Calculated properties

MgO₄Pt₂(100) in P4₂/mmc was studied in r2SCAN, where its surface energy equals 0.01 J/m². AlTiBO5 in Pnnm was studied in r²SCAN+U, where its theoretical least direct gap equals 4.00 eV. Mg₈N₁₆Sn₇Ti in P1 was studied in r2SCAN, where its shear modulus equals 65 GPa and its Young's modulus equals 167 GPa. Within r²SCAN+U, CoO₄V in I4₁md is found to have a volume of 9.2 Å³ per atom. 6H-BaO₃Ru(101̄0) in P6₃/mmc was studied in r2SCAN, where its surface energy equals 1.09 J/m². The (110) surface of CaAuSn in F-43m was studied in r2SCAN, where its work function equals 3.45 eV. B₁₂Sc₅Ta₂(116) in Immm was studied in r2SCAN, where its work function equals 3.92 eV. Within Boltzmann equation in PET-MAD, on a structure that the potential relaxed and DFT didn't, Mg2Zr7O16 in P-1 (temperature: 300) is found to have a share of the lattice thermal conductivity that is tunnelling between modes at 300 K by the Boltzmann equation in a learned potential of 43.93 %, a share of the heat-carrying phonons' scattering that is by four-phonon collisions at 300 K by the Boltzmann equation in a learned potential of 3.3 %, a free path beyond which half of the heat is carried at 300 K by the Boltzmann equation in a learned potential of 15.4 nm, a lattice thermal conductivity along a at 300 K by the Boltzmann equation in a learned potential of 2.56 W/(m K), a lattice thermal conductivity along b at 300 K by the Boltzmann equation in a learned potential of 2.21 W/(m K) and a lattice thermal conductivity along c at 300 K by the Boltzmann equation in a learned potential of 2.12 W/(m K). Within Meep, on r²SCAN with the gap of HSE06, Cd₂Ga₄P₄S₄Si in P4̄ is found to have an efficiency of a flat lens's zone at 633 nm of 80 %. Within r²SCAN+rVV10, Ba₂Bi₃O₁₂SnSr₂ in R3̄ is found to have a least plasma energy over polarisations of 2.09 eV, a ratio of the second-greatest to the greatest of the three principal plasma energies of 1, a share of sunlight that a flat surface absorbs of 79 %, a transmittance of daylight through a film 200 nm thick of 11 %, a plasmonic quality −ε1/ε2 at 555 nm of 0.00 and a reflectance at 555 nm of 10 %. Within HSE06, CsPZn in I4/mmm is found to have a theoretical least direct gap of 1.58 eV, a theoretical band gap with spin-orbit coupling of 1.57 eV, a density of 2.93 g/cm³ and an energy above competing phases of 56 meV/atom. Within r2SCAN, Ca2Hf3Ti3O14 in C2/c is found to have a theoretical band gap of 3.50 eV. Within r2SCAN, ordered Sn₀.₅Ge₀.₂₅Si₀.₂₅ in P6₃mc is found to have a bulk modulus of 59 GPa. C₃Ca₂MgO₉ in P31c was studied in r2SCAN, where its shear modulus equals 31 GPa and its Young's modulus equals 84 GPa. Within r2SCAN, Ca₆O₁₂Pd₃Rh in P1̄ is found to have an energy of formation of -2.08 eV per atom. BaPt₃Zn₂ in P6/mmm (spin-orbit: if heavy) was studied in the bands' velocities (r²SCAN, with PBEsol's spin-orbit correction), where its plasma energy in r2SCAN, with any correction for spin-orbit coupling equals 4.85 eV. Al₂N₄SiZn in Pmn2₁ was studied in MPB, on r²SCAN with the gap of HSE06, where its shortest wavelength at which a waveguide's dispersion is anomalous equals 542 nm. Within HSEsol, Cu2B2Se3S in Pmn21 is found to have an electronic permittivity of 7.48, a lowest optical vibration at Γ of 69 cm⁻¹ and a highest vibration at Γ, with the longitudinal shift of 754 cm⁻¹. AlPSi in P3m1 was studied in r2SCAN, where its electronic permittivity by r2SCAN equals 8.93. Within Meep, on r²SCAN, Al₂Ge₄Mo₃ in C2 is found to have a wire-grid extinction ratio at 365 nm of 56.3 dB and a wire-grid transmittance at 365 nm of 59 %. NbO₃Tl in R3m was studied in r²SCAN+rVV10, where its net moment equals 0.00 μB per atom. Within r²SCAN+rVV10, AlOTi₂ in P6₃/mmc is found to have a bulk modulus of 171 GPa. Within r2SCAN, C₄Sc₃ in P4/mnc is found to have a density of 3.59 g/cm³, an energy above competing phases of -8 meV/atom, a cohesive energy of 6.63 eV/atom and a states at Fermi level of 0.19 per eV per atom. Within r2SCAN, CdPtS₃ in R3̄ is found to have a shear modulus of 16 GPa and a Young's modulus of 45 GPa. BiNb₇ in Pm3̄ was studied in r2SCAN, where its energy of formation equals -0.03 eV per atom. Within r²SCAN+D4, BC₂F₁₃OSe(11̄1) in P1 is found to have a surface energy of 0.06 J/m². Within r²SCAN+rVV10, Al₇Te₁₀ in R32 is found to have a theoretical band gap of 1.73 eV. AgSi2P3 in Cc was studied in HSE06, where its theoretical band gap equals 0.87 eV. Al₇GeSb₇SiSn₂ in P3m1 was studied in r²SCAN+rVV10, where its bulk modulus equals 58 GPa. CoCu₅Ga₂S₈ in I4̄m2 (wavelength: 555, thickness: 200) was studied in r2SCAN, where its least plasma energy over polarisations equals 1.89 eV, its ratio of the second-greatest to the greatest of the three principal plasma energies equals 1, its reflectance at 555 nm equals 12 %, its plasmonic quality −ε1/ε2 at 555 nm equals 0.00, its lightness L* equals 44 and its redness a* equals 8. Within Boltzmann equation in r²SCAN, with Be's mass set to 65.4, Be₅PtTe₆ in P4₂/mmc (temperature: 300, mass of: Be, mass: 65.4) is found to have a mean lattice thermal conductivity at 300 K by the Boltzmann equation in r2SCAN, with one element's mass changed of 16.73 W/(m K), a lattice thermal conductivity in its best direction at 300 K by the Boltzmann equation in r2SCAN, with one element's mass changed of 21.60 W/(m K), a lattice thermal conductivity in its worst direction at 300 K by the Boltzmann equation in r2SCAN, with one element's mass changed of 6.99 W/(m K), a ratio of the best direction's lattice thermal conductivity to the worst's at 300 K by the Boltzmann equation in r2SCAN, with one element's mass changed of 3.09, a mean lattice thermal conductivity with one isotope of each element at 300 K by the Boltzmann equation in r2SCAN, with one element's mass changed of 17.43 W/(m K) and a mean width of the phonons, as a share of their frequency, at 300 K by the Boltzmann equation in r2SCAN, with one element's mass changed of 0.38 %. GaLuMgO₄ in R3m was studied in r2SCAN, where its bulk modulus equals 164 GPa.